Simulation summary

A vacancy–vacancy defect pair (v_O–v_Al) in θ-Al2O3 (C2/m) (charge 0, spin 1/2, on the Al site with 4 O at a mean 1.77 Å and the O site with 3 Al at a mean 1.83 Å, about Cs symmetry, nucleus: Al with 4 O at 1.75 to 1.80 Å, 4.32 Å from the atom with the most spin, mean of 2 alike) was studied in PBEsol on HSE06 geometries, where its quadrupole coupling eQVzz/h of ²⁷Al equals 5.43 MHz and its net spin on the atom (in its Voronoi cell) equals 0.001 electrons.